hydroxylated α-cristobalite SiO₂(101) (single silanols, 4.9 OH/nm²), band of the antisymmetric Hf-Cl stretch of Cl bonded to Hf (one mode per cell) at the reacting site before the step O-HfCl3* + tBuOH → O-HfCl2(OtBu)* + HCl (earlier: HfCl4 binds at O-H and loses Cl as HCl), 1.6 nm² cell by PBEsol -> mean length of the stretching bonds 2.369 Å